First-principles data

## amorphous Ga-Zn-O with Ga:Zn = 5:1, Ga atom (bonded to 5 O; 3.25 Å from the defect) at an O vacancy (charge +2; the missing O was bonded to 3 Ga; nearest metals Ga at 1.6 Å, Ga at 2.2 Å, Ga at 2.6 Å, Ga at 3.3 Å and Ga at 3.4 Å)
HSE06 on r2SCAN geometries results
remark: such values missed their lab check; a learned potential made the glass; includes a lasting rearrangement of the glass
C_Q(⁷¹Ga): -27.6 MHz

## (101)-oriented alpha-cristobalite SiO2 with 4.9 Q3 Si-OH surface sites per nm², band of the Hf-O stretch of OH bonded to Hf (mixed with the bend of OH bonded to Hf; the 3rd highest in wavenumber of 3 such; 2 modes per cell) at the reacting site before the step Hf-O-H* + GaMe3 → Hf-O-GaMe2* + CH4 (earlier: HfCl4 binds at O-H and loses Cl as HCl, then H2O replaces the grafted group's Cl with OH, releasing HCl (three times)), in-plane cell area of 1.6 nm²
rev-vdW-DF2 results
remark: not checked against measurements
infrared band strength per cell for out-of-plane polarisation: 6.2 km/mol

## bare AlN(10-10), band of the antisymmetric Al-N stretch of N bonded to three Al and Si (mixed with the skeletal bend at Al bonded to four N; the higher in wavenumber of 2 such; 2 modes per cell) at the reacting site after the step SiMe3(NMe2) → SiMe3* + NMe2*, 0.9 nm² cell
r2SCAN+rVV10 results
remark: the product may have lower forms
lower end of the band's harmonic frequency range: 650 cm^-1
harmonic wavenumber of the highest mode in the band: 657 cm^-1

## clean Mo(110), one impact of a neutral 25 eV Ne atom, normal incidence, aimed 0.1 Å from the topmost Mo atom, impact parameters 0.10 Å to top-layer Mo and 1.47 Å to Mo lying 2.1 Å below the top, slab temperature 0 K, depth measured from the topmost host atom (negative above it)
r2SCAN molecular dynamics results
remark: one trajectory, not a mean
projectile depth in the 0.8 fs snapshot: -3.72 Å
projectile depth in the 5 fs snapshot: -3.07 Å
projectile depth in the 9.3 fs snapshot: -2.42 Å
projectile depth in the 13.5 fs snapshot: -1.77 Å
projectile depth in the 18.4 fs snapshot: -1.25 Å
projectile depth in the 22.1 fs snapshot: -1.38 Å

## otherwise hydrogen-covered germanium (001)-(2×1) surface, reaction SiH2CH3* + H* → SiH2* + CH4(g) (elimination from an adsorbed fragment; the group's CH3 leaves with the other site's H) at neighbouring atoms of two dimers in one row (Ge-SiH2CH3 and Ge-H), A = 2.56 nm² per surface cell
transition-state theory on rev-vdW-DF2//r2SCAN+rVV10 results
remark: not checked against measurements; a lower path may exist; a spin crossing wasn't calculated; a state with two lone dangling bonds may have a lower, spin-polarized form
log10 of the rate constant in s⁻¹ at 300 °C: -6.8
log10 of the rate constant in s⁻¹ at 400 °C: -4.0
log10 of the rate constant in s⁻¹ at 500 °C: -1.8

## hexagonal wurtzite CdS (P6₃mc) containing 2.8×10²⁰ I per cm³ on S sites, 1.39% of them, periodically repeated neutral impurity, at the pure host's r2SCAN+rVV10 lattice constants, SOC not included
LAK on r2SCAN geometries results
remark: the same calculation in HSE06 missed its lab check
height of the Fermi level above the valence band top: 2.630 eV
increase in the optical gap ΔE_g,opt: 0.717 eV
electron Drude effective mass: 0.318 m0
intraband plasma frequency: 1.10 eV

## amorphous In-Ga-O with In:Ga = 1:2, Ga atom (bonded to 4 O; 3.78 Å from the defect) at interstitial H (charge +1; as a hydroxyl; nearest metals Ga at 2.2 Å, Ga at 2.4 Å, Ga at 2.5 Å, In at 2.9 Å and Ga at 3.3 Å)
DFT (r2SCAN) results
remark: such values missed their lab check; a learned potential made the glass
C_Q(⁷¹Ga): -16.2 MHz
η_Q: 0.43

## monoclinic HfO2 [No. 14], rhodium substitutional on hafnium, charge +1, spin 1, about C1 symmetry, nucleus: O with 1 Rh at 1.90 Å and 2 Hf at 2.09 to 2.17 Å, 1.9 Å from the atom with the most spin
hybrid DFT (HSE06) results
spin-up minus spin-down p occupation in the atom's PAW sphere: 0.098 electrons

## Cd1 Mg3 Te4 [No. 215], carbon interstitial defect, ordered phase of the alloy
hybrid DFT (HSE06) results
remark: a lower state may be missing; this method missed its lab check
lowest stable charge state: -2 e

## Al1 C1 V2 [No. 194], one N atom captured by the Al monovacancy
r2SCAN+rVV10 on rescaled r2SCAN geometries results
remark: not checked against measurements
log10 of the vacancy concentration per host atom required to trap 50% of the N at 100 °C: -4.6
log10 of the vacancy concentration per host atom required to trap 50% of the N at 400 °C: -3.1
log10 of the vacancy concentration per host atom required to trap 50% of the N at 800 °C: -2.5

## adsorbate-free InP(110), etch step *PH + HF(g) → F (on 1 In) + *PH-H (HF splitting its H-F bond; once the site has reacted with 1 HF), simulation cell of 1.47 nm²
r2SCAN+rVV10 results
remark: the saddle covers only a later part of the step; charges from the smooth valence density
net charge of the gas-derived atoms at the transition state from Bader analysis: -0.36 e

## 3C-SiC [No. 216], manganese substitutional on silicon, 3C polytype, charge -1, spin 2, about Cs symmetry, nucleus: C with 3 Si at 1.82 to 1.86 Å and 1 Mn at 2.01 Å, 2.01 Å from the atom with the most spin, mean of 2 alike
DD-PBE0 on HSE06 geometries results
carbon-13 contact hyperfine coupling: -8.91 MHz
axial component b of the carbon-13 hyperfine tensor (A∥ = a + 2b): -1.24 MHz
spin density integrated over the atom's Voronoi cell: -0.007 electrons